Computed values

We ran rev-vdW-DF2 on a sheet of ScInSb4Se8Br2 (remark: doubtful: it includes the strain energy of another functional's geometry) and found that its mixing enthalpy ΔH$_{mix}$ with respect to InSb$_{2}$Se$_{4}$Br and ScSb$_{2}$Se$_{4}$Br in the same 2D structure is 8.713 meV/atom.